DFT results

compound	space group	case	theory	remark	result
the reaction Ni(Me-amd)2* → Ni(CH3NC(CH3)NCH2)(Me-amd)* + H* on Ni/Si-terminated NiSi(111) precovered with 2.6 N(CH3)2 per nm²	-	1.54 nm² cell, Me-amd: N,N'-dimethylacetamidinate	RPBE//rev-vdW-DF2	the surface itself rearranges; the layer rearranges into a higher form than its reference, and a lower one may exist; only an estimate, as no saddle converged	transition-state energy relative to the gas-phase reactant 2.28 eV; difference in gas-referenced transition-state energy between the covered and clean surfaces (covered − clean) 3.24 eV
bare TiN(100)	-	one impact of a neutral 15 eV Ar atom, incident along the normal, aimed at a point 0.1 Å from the highest Ti atom, on a line that passes 0.10 Å from Ti 0.2 Å below the top and 0.10 Å from N 2.2 Å below the top, slab at 0 K, at the moment of the greatest force on the projectile	r2SCAN+rVV10 on r2SCAN geometries	not checked against measurements; one trajectory, not a mean	potential energy referenced to the undisturbed surface and a distant projectile 9.66 eV
Si-O bond breaking by HF in the water-solvated Si(CH<sub>3</sub>)(OH)<sub>2</sub>-OSiH<sub>3</sub> cluster model of a low-permittivity organosilicate	-	no further explicit waters, etchant at 1 mol/L, associative path	PBE0-D3(BJ)/SMD//B3LYP-D4	this method missed its lab check; the change with temperature is unreliable	log10(k<sub>Eyring</sub>/s⁻¹) per bond at 80 °C with 1 mol/L etchant -2.8
corundum (alumina)	-	Mo interstitial (Mo<sub>i</sub>), net spin 1 μB at charge -1 and 0 μB at charge -2	DD-r2SCAN	one charge is never the lowest (negative U); such values missed their lab check	lattice relaxation energy in charge state -1, starting from the relaxed structure of charge state -2 1.13 eV; S<sub>HR</sub> in charge state -1, from the geometry of charge state -2 15; effective phonon energy ħΩ in charge state -1, along the -1/-2 configuration coordinate 64 meV; lattice relaxation energy in charge state -2, starting from the relaxed structure of charge state -1 1.11 eV; S<sub>HR</sub> in charge state -2, from the geometry of charge state -1 15; effective phonon energy ħΩ in charge state -2, along the -1/-2 configuration coordinate 63 meV
vacuum-separated ZrO<sub>2</sub> (100) slab containing 6 cation planes and constructed from the non-centrosymmetric orthorhombic structure (space group Pca2_1)	-	polar axis c, with 2 HF taken up on each face per 26 Å² cell	HSE06 on r2SCAN+rVV10 geometries	not checked against measurements; the bare film is only metastable; sensitive to the arrangement of H	IE shift vs. bare film (from bulk E<sub>v</sub>, avg. of both faces) -0.12 eV
interstitial V in amorphous Si<sub>3</sub>N<sub>4</sub>	-	charge 0, mean over cells' lowest sites	r²SCAN	not checked against measurements; a learned potential made the glass; the guest binds to a flaw of the glass in some cells	insertion energy relative to bulk V 0.42 eV; insertion energy relative to an isolated V atom -4.23 eV
amorphous 1:1:2 indium-gallium-zinc oxide	-	O atom (bonded to 2 In and 2 Zn; 3.62 Å from the defect) at interstitial H (charge +1; as a hydroxyl; nearest metals Zn at 2.4 Å, In at 2.6 Å, In at 2.7 Å, Zn at 2.9 Å and Zn at 3.0 Å)	r²SCAN	not checked against measurements; a learned potential made the glass; without the cell's charged background, about 0.2 eV higher per unit of positive charge; with the core hole its sign may differ	initial-state ΔBE(O 1s) vs. the O mean in the defect-free film 0.11 eV; initial-state O 1s core-level shift (CLS) from the same atom's binding energy in the pristine structure 0.11 eV
CO<sub>2</sub> on O-precovered Ir(211) (9.1 O/nm²)	-	1.09 nm² cell	RPBE//rev-vdW-DF2	the same calculation in rev-vdW-DF2 missed its lab check on clean surfaces; the layer has a lower arrangement that the search missed; the search may have missed a lower arrangement of the layer; it binds differently on the clean surface	change in adsorption energy relative to the clean surface (positive = weaker binding) 0.18 eV
V-doped SiGe (F-43m, 6.25% of Si sites substituted, 1.5×10²¹ cm⁻³)	-	ordered alloy, periodic array of neutral dopants, at the undoped r2SCAN lattice, no spin-orbit coupling	HSE06 on r2SCAN geometries	not checked against measurements; its carriers are neither clearly free nor bound; the valence band edge is ill-defined	V d-band center (minority spin, in the conduction band) relative to the valence band maximum 2.27 eV; bottom of the minority-spin vanadium d level in the conduction band above the valence band edge 1.89 eV; upper edge of the minority-spin V d resonance in the conduction band relative to the VBM 2.51 eV; minority-spin V d-level occupancy in the CB 0.0 %; fraction of the minority-spin V d conduction-band state localized on V 35 %
amorphous La2Si2O7	-	one Ar atom, at one cell's lowest site, centred 1.57 Å from the nearest atom of the undisturbed glass, closest contact Ar to O 3.03 Å	rev-vdW-DF2 on r2SCAN+rVV10 geometries	not checked against measurements; a learned potential made the glass; bonds of the glass change	dissolution energy (referenced to the free gas, negative if favorable) 0.67 eV
interstitial Cl in amorphous In-Ga oxide (In:Ga = 2:1)	-	-	r²SCAN	a learned potential made the glass; not checked against measurements; a lower hop is often missed; one hop doesn't show how mobile it is; the sites that gave a value needn't be typical	σ(E<sub>m</sub>,min) over sites, Cl single hop, q = -1 0.31 eV
CH<sub>3</sub>CH(C)NCHCNC(CH)CH<sub>2</sub>(ads) → CH<sub>3</sub>CH(C)NCHCNCCH<sub>2</sub>(ads) + CH(ads) on Ni(111)	-	-	harmonic transition-state theory on optB88-vdW//rev-vdW-DF2	the same calculation in rev-vdW-DF2 missed its lab check on barriers	decadic logarithm of the forward rate coefficient in s⁻¹ at 200 °C 8.4; decadic logarithm of the forward rate coefficient in s⁻¹ at 300 °C 9.2; decadic logarithm of the forward rate coefficient in s⁻¹ at 400 °C 9.8; log10 of the reverse rate constant in s⁻¹ at 300 °C, per site at unit coverages 9.8
monoclinic HfO2	P21/c	C on O's site next to Sc on Hf's site, charge +1, spin 1, on the O site with 3 Hf at a mean 2.08 Å, about C1 symmetry, nucleus: O with 1 C at 1.32 Å, 1 Sc at 2.19 Å and 2 Hf at 2.32 to 2.76 Å, 1.32 Å from the atom with the most spin	PBEsol on HSE06 geometries	the ground state is unsure	isotropic hyperfine interaction with the oxygen-17 nucleus -5.22 MHz; ¹⁷O anisotropic hfi parameter (A∥ − a)/2 10.9 MHz; ¹⁷O quadrupolar coupling constant C<sub>Q</sub> -5.54 MHz; spin density integrated over the atom's Voronoi cell 0.273 electrons
5-atom cobalt cluster supported on β-Si<sub>3</sub>N<sub>4</sub>(10-10) bearing 4.5 NH<sub>2</sub> and 4.5 NH per square nanometre	-	lowest form found, unreacted with the surface	GGA-PBEsol	the same calculation in r2SCAN+rVV10 missed its lab check; rests on an intact structure that is metastable against reacting with the surface	E<sub>form</sub> per atom (vs. bulk metal) 2.25 eV; average binding energy per atom of the supported cluster, free-atom reference (positive = bound) 3.57 eV; fragmentation energy into adsorbed clusters of 3 and 2 atoms 3.07 eV
amorphous 2:3:1 indium-gallium-zinc oxide	-	O atom (bonded to 2 In, 1 Ga and 1 Zn; 3.38 Å from the defect) at interstitial H (charge +1; as a hydroxyl; nearest metals Ga at 2.6 Å, Zn at 2.6 Å, In at 2.7 Å, In at 2.7 Å and In at 2.7 Å)	r²SCAN	not checked against measurements; a learned potential made the glass; the structure isn't a minimum in HSE06; includes a lasting rearrangement of the glass; without the cell's charged background, about 0.2 eV higher per unit of positive charge; with the core hole its sign may differ	initial-state ΔBE(O 1s) vs. the O mean in the defect-free film -0.48 eV; initial-state O 1s core-level shift (CLS) from the same atom's binding energy in the pristine structure -0.38 eV
Co(tmeda)Cl2 adsorbed on Co/Si-terminated CoSi2(110)	-	tmeda: tetramethylethylenediamine	optB88-vdW//rev-vdW-DF2	the same calculation in rev-vdW-DF2 missed its lab check on binding energies; some starts fell apart, so it may be short-lived	harmonic ΔG<sub>ads</sub> at 200 °C, 10 Pa -0.81 eV; harmonic ΔG<sub>ads</sub> at 300 °C, 10 Pa -0.49 eV; harmonic ΔG<sub>ads</sub> at 400 °C, 10 Pa -0.17 eV
Ge(100)-(2×1), with one OH and one H on each dimer, and every OH on the same side of the row	-	etch step (*Ge)2(*GeH)Ge(OH) + HCl(g) → (*Ge)(*GeH)GeCl(OH) + *GeH (HCl breaking the Ge-Ge back bond), at the Ge that starts bonded to O at 1.80, Ge at 2.44, Ge at 2.45 and Ge at 2.52 Å, whose 2.45 Å bond breaks, 1.28 nm² cell	HSE06-D3(BJ)//r2SCAN+rVV10	not checked against measurements	product energy minus the sum of the isolated reactant energies -0.10 eV; ΔE<sub>rxn</sub> (separated reactants → product, best site found) -0.17 eV
a single Ni adatom on monolayer MoTe2	-	-	r2SCAN+rVV10	the adatom is metastable, as it's lower once it enters or rearranges the surface	nearest-neighbour distance to Te at the preferred adsorption site 2.36 Å; Δz from the clean surface's topmost atom, at the most stable binding site 0.94 Å; Bader partial charge at the energetically preferred site -0.02 e; magnitude of the Hirshfeld atomic spin population N↑ − N↓ of the adatom at the minimum-energy site 0.00 μ_B
reaction Sc(N(CH3)2)3* → Sc(CH3NCH2)(N(CH3)2)2* + H* on Al/Sc-terminated Al3Sc(111) precovered with 5.4 C2H5 per nm²	-	2.03 nm² cell	harmonic transition-state theory on rev-vdW-DF2	this method missed its lab check on clean surfaces' barriers; the barrier may be too high, as the path starts above the reactants' lowest state; may be too fast, as any rise to the separated fragments isn't counted	decadic logarithm of the forward rate coefficient in s⁻¹ at 200 °C 0.2; decadic logarithm of the forward rate coefficient in s⁻¹ at 300 °C 2.3; decadic logarithm of the forward rate coefficient in s⁻¹ at 400 °C 3.8; log₁₀ of the reaction probability per gas-surface collision at 300 °C, without blocking by the layer -7.4
amorphous InGaO_x (In/Ga = 1/5)	-	O atom (bonded to 3 Ga; 2.58 Å from the defect) at interstitial H (charge +1; as a hydroxyl; nearest metals Ga at 2.5 Å, Ga at 2.6 Å, In at 2.8 Å, Ga at 2.8 Å and In at 2.9 Å)	HSE06 on r2SCAN geometries	such values missed their lab check; a learned potential made the glass	nuclear quadrupole coupling constant C_Q of ¹⁷O 6.22 MHz
Si<sub>0.5</sub>Ge<sub>0.5</sub>(100)(2×1) with two F per dimer (one on each atom)	-	etch step (*Ge)(*Si)(*SiF)GeF + F2(g) → (*Ge)(*Si)GeF2 + *SiF2 (F2 breaking the Ge-Si dimer bond), at the Ge that starts bonded to F at 1.75, Si at 2.40, Si at 2.47 and Ge at 2.44 Å, whose 2.47 Å bond breaks, 1.22 nm² cell	HSE06-D3(BJ)//r2SCAN+rVV10	not checked against measurements; one random arrangement of the alloy	product energy minus the sum of the isolated reactant energies -7.45 eV
2H-MoTe<sub>2</sub> (P63/mmc) with 12.5% of the Mo atoms replaced by V (1.6×10²¹ cm⁻³)	-	bulk layered crystal, periodic array of neutral dopants, at the undoped r2SCAN+rVV10 lattice, no spin-orbit coupling	TASK on r2SCAN+rVV10 geometries	not checked against measurements; its carriers are neither clearly free nor bound	calculated lowest unoccupied minus highest occupied band energy in the doped supercell over the k-point set 0.115 eV
the reaction CH3OH* → CH3* + OH* on Mo(321) precovered with 7.2 Cl per nm²	-	1.11 nm² cell	optB88-vdW//rev-vdW-DF2	the same calculation in rev-vdW-DF2 missed its lab check on clean surfaces' barriers; any barrier to entering the layer is left out	transition-state energy relative to the gas-phase reactant -0.09 eV
zinc-blende indium phosphide	#216	Be–vacancy defect pair (Be<sub>In</sub>–V<sub>P</sub>), charge 0	r²SCAN	the vacancy's electrons may be shared out unevenly	average Bader charge of 3 P atoms 2.8 Å from the defect center -1.15 e; average Bader charge of 2 In atoms 3.1 Å from the defect center 0.57 e; q<sub>Bader</sub>(In) for one atom 3.6 Å from the defect center 0.73 e; average Bader charge of 2 In atoms 4.1 Å from the defect center 0.82 e; average Bader charge of 2 P atoms 4.2 Å from the defect center -0.81 e; average Bader charge of 4 P atoms 4.4 Å from the defect center -0.81 e